Calculated properties

Formula; Space group; Theory; Result; observed
monoclinic Br8H2KRu; C2/m; r²SCAN+rVV10 shifted to the HSE06 gap; "refractive index n (λ → ∞) 2.60; electronic part of the relative permittivity (εel) 6.78; index of refraction at 589 nm 1.61; double refraction at long wavelengths 0.438; birefringence at 589 nm 1.363; direct absorption edge (α = 1 μm⁻¹) 0.87 eV"; -
Ce2YTiN5; Cmc21; r²SCAN shifted to the HSE06 gap; "refractive index n (λ → ∞) 2.96; electronic part of the relative permittivity (εel) 8.73; index of refraction at 589 nm 3.41; double refraction at long wavelengths 0.088; birefringence at 589 nm 0.128; direct absorption edge (α = 1 μm⁻¹) 2.40 eV"; -
cubic HgI8Li6; Fm-3m; r²SCAN+rVV10 shifted to the HSE06 gap; "refractive index n (λ → ∞) 2.14; electronic part of the relative permittivity (εel) 4.57; index of refraction at 589 nm 2.28; direct absorption edge (α = 1 μm⁻¹) 2.27 eV; calculated absorption edge offset above Eg 0.39 eV; direct absorption edge (α = 10 μm⁻¹) 3.61 eV"; -
tetragonal CdCu2F8; I422; r²SCAN shifted to the HSE06 gap; "refractive index n (λ → ∞) 1.71; electronic part of the relative permittivity (εel) 2.93; index of refraction at 589 nm 1.77; double refraction at long wavelengths 0.145; birefringence at 589 nm 0.163; reciprocal dispersive power 18"; -
monoclinic CsF6HgNa2; C2/m; r²SCAN shifted to the HSE06 gap; "refractive index n (λ → ∞) 1.67; electronic part of the relative permittivity (εel) 2.78; index of refraction at 589 nm 1.81; double refraction at long wavelengths 0.268; birefringence at 589 nm 0.423; direct absorption edge (α = 1 μm⁻¹) 1.75 eV"; -
triclinic Ba2Li2O40P12Pb7; P-1; r²SCAN shifted to the HSE06 gap; "refractive index n (λ → ∞) 1.78; electronic part of the relative permittivity (εel) 3.18; index of refraction at 589 nm 1.81; double refraction at long wavelengths 0.015; birefringence at 589 nm 0.016; reciprocal dispersive power 44"; -
orthorhombic C12H12CdO6; C222_1; r²SCAN+rVV10 shifted to the HSE06 gap; "refractive index n (λ → ∞) 1.85; electronic part of the relative permittivity (εel) 3.41; index of refraction at 589 nm 1.94; double refraction at long wavelengths 0.141; birefringence at 589 nm 0.202; reciprocal dispersive power 10"; -
tetragonal Ag2BeSiTe4; I-4; r²SCAN+rVV10 shifted to the HSE06 gap; "refractive index n (λ → ∞) 2.94; electronic part of the relative permittivity (εel) 8.65; index of refraction at 589 nm 3.55; double refraction at long wavelengths 0.035; birefringence at 589 nm 0.029; direct absorption edge (α = 1 μm⁻¹) 2.07 eV"; -
monoclinic O6Pr2Rb3Sm; C2/m; r²SCAN shifted to the HSE06 gap; "refractive index n (λ → ∞) 1.86; electronic part of the relative permittivity (εel) 3.45; index of refraction at 589 nm 1.89; double refraction at long wavelengths 0.082; birefringence at 589 nm 0.089; reciprocal dispersive power 36"; -
Mg3Ta6O11; P-3m1; r²SCAN shifted to the HSE06 gap; "refractive index n (λ → ∞) 2.66; electronic part of the relative permittivity (εel) 7.07; index of refraction at 589 nm 2.75; double refraction at long wavelengths 0.152; birefringence at 589 nm 0.024; direct absorption edge (α = 1 μm⁻¹) 1.72 eV"; -
orthorhombic Ag2CdF4; Cmmm; r²SCAN shifted to the HSE06 gap; "refractive index n (λ → ∞) 1.63; electronic part of the relative permittivity (εel) 2.67; index of refraction at 589 nm 1.66; double refraction at long wavelengths 0.028; birefringence at 589 nm 0.034; direct absorption edge (α = 1 μm⁻¹) 3.66 eV"; -
BaTeO3; P21/c; r²SCAN+rVV10 shifted to the HSE06 gap; "refractive index n (λ → ∞) 1.97; electronic part of the relative permittivity (εel) 3.87; index of refraction at 589 nm 2.01; double refraction at long wavelengths 0.078; birefringence at 589 nm 0.088; reciprocal dispersive power 30"; -
monoclinic CdCu2SSnTe3; Cm; r²SCAN+rVV10 shifted to the HSE06 gap; "refractive index n (λ → ∞) 3.35; electronic part of the relative permittivity (εel) 11.2; index of refraction at 589 nm 3.07; double refraction at long wavelengths 0.281; birefringence at 589 nm 0.179; direct absorption edge (α = 1 μm⁻¹) 0.80 eV"; -
orthorhombic Al4SnTe7; Pmn2_1; r²SCAN+rVV10 shifted to the HSE06 gap; "refractive index n (λ → ∞) 2.76; electronic part of the relative permittivity (εel) 7.60; index of refraction at 589 nm 3.12; double refraction at long wavelengths 0.068; birefringence at 589 nm 0.162; direct absorption edge (α = 1 μm⁻¹) 2.37 eV"; -
CdGaTaO5; C2/c; r²SCAN shifted to the HSE06 gap; "refractive index n (λ → ∞) 2.02; electronic part of the relative permittivity (εel) 4.07; index of refraction at 589 nm 2.07; double refraction at long wavelengths 0.055; birefringence at 589 nm 0.060; reciprocal dispersive power 30"; -
monoclinic BaSe4SiSr; P2_1/m; r²SCAN+rVV10 shifted to the HSE06 gap; "refractive index n (λ → ∞) 2.30; electronic part of the relative permittivity (εel) 5.29; index of refraction at 589 nm 2.41; double refraction at long wavelengths 0.044; birefringence at 589 nm 0.050; reciprocal dispersive power 16"; -
orthorhombic GeTe4V; Cmc2_1; r²SCAN+rVV10 shifted to the HSE06 gap; "refractive index n (λ → ∞) 4.06; electronic part of the relative permittivity (εel) 16.5; index of refraction at 589 nm 4.56; double refraction at long wavelengths 0.722; birefringence at 589 nm 1.472; direct absorption edge (α = 1 μm⁻¹) 0.84 eV"; -
trigonal AgF6TeTl; P3; r²SCAN shifted to the HSE06 gap; "refractive index n (λ → ∞) 1.72; electronic part of the relative permittivity (εel) 2.95; index of refraction at 589 nm 1.75; double refraction at long wavelengths 0.072; birefringence at 589 nm 0.080; reciprocal dispersive power 35"; -
rhombohedral Cd3NpO6; R-3; r²SCAN shifted to the HSE06 gap; "refractive index n (λ → ∞) 2.09; electronic part of the relative permittivity (εel) 4.36; index of refraction at 589 nm 2.15; double refraction at long wavelengths 0.021; birefringence at 589 nm 0.024; reciprocal dispersive power 23"; -
cubic F10La3Rb; Fm-3m; r²SCAN shifted to the HSE06 gap; "refractive index n (λ → ∞) 1.52; electronic part of the relative permittivity (εel) 2.33; index of refraction at 589 nm 1.53; reciprocal dispersive power 89; direct absorption edge (α = 1 μm⁻¹) 9.00 eV; calculated absorption edge offset above Eg 0.28 eV"; -
huanghoite-(Ce) (BaC2CeFO6); -; r²SCAN+U shifted to the HSE06 gap; "refractive index n (λ → ∞) 1.67; electronic part of the relative permittivity (εel) 2.80; index of refraction at 589 nm 1.68; double refraction at long wavelengths 0.121; birefringence at 589 nm 0.126; reciprocal dispersive power 79"; refractive index 1.602 (huanghoite, at 589 nm, along c, natural mineral, mixed rare earths)
Ba3Sn2O7; I4/mmm; r²SCAN shifted to the HSE06 gap; "refractive index n (λ → ∞) 1.97; electronic part of the relative permittivity (εel) 3.87; index of refraction at 589 nm 2.01; double refraction at long wavelengths 0.023; birefringence at 589 nm 0.026; reciprocal dispersive power 32"; -
trigonal F6In2Si; P-3m1; r²SCAN shifted to the HSE06 gap; "refractive index n (λ → ∞) 1.78; electronic part of the relative permittivity (εel) 3.17; index of refraction at 589 nm 1.83; double refraction at long wavelengths 0.026; birefringence at 589 nm 0.028; reciprocal dispersive power 20"; -
rhombohedral BCl2KO3Zn2; R32; r²SCAN shifted to the HSE06 gap; "refractive index n (λ → ∞) 1.55; electronic part of the relative permittivity (εel) 2.40; index of refraction at 589 nm 1.56; double refraction at long wavelengths 0.017; birefringence at 589 nm 0.019; reciprocal dispersive power 54"; -
Rb3Br2Cl; P-3m1; r²SCAN+rVV10 shifted to the HSE06 gap; "refractive index n (λ → ∞) 1.58; electronic part of the relative permittivity (εel) 2.51; index of refraction at 589 nm 1.61; double refraction at long wavelengths 0.001; birefringence at 589 nm 0.001; reciprocal dispersive power 41"; -
monoclinic CoGeLa2O6; P2_1/c; r²SCAN+U shifted to the HSE06 gap; "refractive index n (λ → ∞) 2.07; electronic part of the relative permittivity (εel) 4.30; index of refraction at 589 nm 2.11; double refraction at long wavelengths 0.024; birefringence at 589 nm 0.026; reciprocal dispersive power 40"; -
triclinic CaO3V; P-1; r²SCAN+U shifted to the HSE06 gap; "refractive index n (λ → ∞) 2.49; electronic part of the relative permittivity (εel) 6.22; index of refraction at 589 nm 2.74; double refraction at long wavelengths 0.259; birefringence at 589 nm 0.414; direct absorption edge (α = 1 μm⁻¹) 1.82 eV"; -
triclinic As2EuLiO7; P1; r²SCAN shifted to the HSE06 gap; "refractive index n (λ → ∞) 1.66; electronic part of the relative permittivity (εel) 2.75; index of refraction at 589 nm 1.68; double refraction at long wavelengths 0.044; birefringence at 589 nm 0.049; reciprocal dispersive power 43"; -
Li2Ba2CeS5; C2/m; r²SCAN shifted to the HSE06 gap; "refractive index n (λ → ∞) 2.26; electronic part of the relative permittivity (εel) 5.11; index of refraction at 589 nm 2.44; double refraction at long wavelengths 0.175; birefringence at 589 nm 0.241; direct absorption edge (α = 1 μm⁻¹) 2.50 eV"; -
orthorhombic CrDyO3; -; r²SCAN+U shifted to the HSE06 gap; "refractive index n (λ → ∞) 2.10; electronic part of the relative permittivity (εel) 4.41; index of refraction at 589 nm 2.14; double refraction at long wavelengths 0.035; birefringence at 589 nm 0.038; reciprocal dispersive power 37"; -
monoclinic Al2Br8Ti; C2/c; r²SCAN+U+rVV10 shifted to the HSE06 gap; "refractive index n (λ → ∞) 1.83; electronic part of the relative permittivity (εel) 3.35; index of refraction at 589 nm 1.87; double refraction at long wavelengths 0.036; birefringence at 589 nm 0.042; reciprocal dispersive power 32"; -
monoclinic PbCPH6Cl3; Pm; r²SCAN+rVV10 shifted to the HSE06 gap; "refractive index n (λ → ∞) 1.94; electronic part of the relative permittivity (εel) 3.78; index of refraction at 589 nm 2.03; double refraction at long wavelengths 0.063; birefringence at 589 nm 0.072; reciprocal dispersive power 14"; -